Simulation summary

| Compound | Symmetry | System | Theory | Remark | Arsenic–silicon separation (2 closest Si atoms neighbouring As or its initial position) [Å] | As–Si bond-stretching force constant k (2 closest Si among the neighbours of As and of its original site) [eV/Å²] | As–Si distance for the 3rd nearest Si atom among the neighbors of As and of its initial site [Å] | k<sub>stretch</sub>(As–Si) for the 3rd closest Si to As among those adjacent to it or to its initial site [eV/Å²] |
|---|---|---|---|---|---|---|---|---|
| β-Si3N4 | P63/m | As on N's site, 6h N site, charge -2, As relaxed off the site | GGA-PBEsol | its small supercell probably lowers the symmetry | 2.23 | 13.1 | 2.24 | 11.1 |